{"compound": "one Hf atom on free-standing nanoporous graphene with a F-terminated one-ring pore (6 C atoms removed, 6 rim atoms each bonded to one F)", "method": "rev-vdW-DF2 on r2SCAN+rVV10 geometries", "remark": "the same calculation in r2SCAN+rVV10 missed its lab check", "energy relative to the free atom (at the transition state for passing through) [eV]": -1.76, "energy relative to an adatom on the pristine sheet (at the transition state for passing through) [eV]": -0.14}
{"compound": "one C atom on free-standing pristine monolayer 1H-WS2", "method": "rev-vdW-DF2 on r2SCAN+rVV10 geometries", "remark": "r2SCAN+rVV10 missed the one such barrier measured; the top is a crossing of two spin states, not a saddle; partly strain, at r2SCAN+rVV10's lattice constant", "energy relative to the free atom (at the transition state for passing through) [eV]": -1.14}
{"compound": "one F atom on free-standing monolayer h-BN with a single B vacancy whose 3 rim atoms are replaced by O", "method": "r2SCAN+rVV10", "remark": "not checked against measurements; roughly relaxed, and needn't be a minimum or a saddle", "energy relative to the free atom (held at the neck of the widest channel) [eV]": 4.49}
{"compound": "one S atom on free-standing monolayer h-BN with a four-atom hole (one N and its three neighbours) whose 6 rim atoms are replaced by O", "method": "rev-vdW-DF2 on r2SCAN+rVV10 geometries", "remark": "r2SCAN+rVV10 missed the one such barrier measured; a lower path may be missing; partly strain, at r2SCAN+rVV10's lattice constant", "energy relative to the free atom (at the transition state for passing through) [eV]": 0.67, "energy relative to an adatom on the pristine sheet (at the transition state for passing through) [eV]": 1.64}
{"compound": "one Hf atom on a free-standing 1H-WSe2 monolayer with an Se tetravacancy, two adjacent sites vacant in both the top and bottom faces", "method": "rev-vdW-DF2 on r2SCAN+rVV10 geometries", "remark": "the same calculation in r2SCAN+rVV10 missed its lab check", "energy relative to the free atom (at the transition state for passing through) [eV]": -4.64, "energy relative to an adatom on the pristine sheet (at the transition state for passing through) [eV]": -3.00}
{"compound": "one Hf adatom on free-standing monolayer 1H-MoS2 with one Mo replaced by Re", "method": "RPBE on r2SCAN+rVV10 geometries", "remark": "the same calculation in r2SCAN+rVV10 missed its lab check", "energy relative to the free atom (at the transition state for passing through) [eV]": -1.08, "energy relative to an adatom on the pristine sheet (at the transition state for passing through) [eV]": 0.86}
{"compound": "single Ga atom on free-standing ML 1H-MoTe2 with one empty Te column", "method": "RPBE on r2SCAN+rVV10 geometries", "remark": "the same calculation in r2SCAN+rVV10 missed its lab check", "energy relative to the free atom (at the transition state for passing through) [eV]": -1.23, "energy relative to an adatom on the pristine sheet (at the transition state for passing through) [eV]": -0.47}
{"compound": "one Se atom on free-standing graphene with a divacancy whose 4 rim atoms are replaced by N", "method": "r2SCAN+rVV10", "remark": "r2SCAN+rVV10 missed the one such barrier measured; the top is no saddle, but the path's highest minimum", "energy relative to the free atom (at the transition state for passing through) [eV]": -1.31}
{"compound": "one Zr atom on free-standing monolayer 1T-TiS2 with two S vacancies, one in each face and as close as they can be", "method": "RPBE on r2SCAN+rVV10 geometries", "remark": "the same calculation in r2SCAN+rVV10 missed its lab check; the empty opening is metastable", "energy relative to the free atom (at the transition state for passing through) [eV]": -4.90, "energy relative to an adatom on the pristine sheet (at the transition state for passing through) [eV]": 1.26}
{"compound": "one S atom on free-standing monolayer 1H-MoS2 with two S vacancies, one in each face and as close as they can be", "method": "r2SCAN+rVV10", "remark": "r2SCAN+rVV10 missed the one such barrier measured; bonds of the sheet break open; changing places with one of the sheet's atoms may be far easier", "energy relative to the free atom (at the transition state for passing through) [eV]": -3.30, "energy relative to an adatom on the pristine sheet (at the transition state for passing through) [eV]": -1.30}
{"compound": "one Re adatom on free-standing monolayer 1H-MoS2 with one Mo replaced by Nb", "method": "r2SCAN+rVV10", "remark": "this method missed its lab check", "energy relative to the free atom (at the transition state for passing through) [eV]": -0.82, "energy relative to bulk Re (at the transition state for passing through) [eV]": 7.14, "energy relative to an adatom on the pristine sheet (at the transition state for passing through) [eV]": 0.88}
{"compound": "1T-PtSe2 monolayer, free-standing, with adjacent upper-face and lower-face Se vacancies at minimum separation and one Sc atom", "method": "RPBE on r2SCAN+rVV10 geometries", "remark": "the same calculation in r2SCAN+rVV10 missed its lab check; may not be converged", "energy relative to the free atom (at the transition state for passing through) [eV]": -5.12, "energy relative to an adatom on the pristine sheet (at the transition state for passing through) [eV]": -1.57}
{"compound": "free-standing defect-free H-phase WSe2 monolayer with one Ta adatom, at 4% biaxial tensile strain", "method": "r2SCAN+rVV10", "remark": "this method missed its lab check; may not be converged", "energy relative to the free atom (at the transition state for passing through) [eV]": -1.57, "energy relative to bulk Ta (at the transition state for passing through) [eV]": 6.74}
{"compound": "1T-HfSe2 monolayer, free-standing, with adjacent upper-face and lower-face Se vacancies at minimum separation and one Ca atom", "method": "RPBE on r2SCAN+rVV10 geometries", "remark": "the same calculation in r2SCAN+rVV10 missed its lab check; may not be converged; the empty opening is metastable", "energy relative to the free atom (at the transition state for passing through) [eV]": -0.74, "energy relative to an adatom on the pristine sheet (at the transition state for passing through) [eV]": 2.01}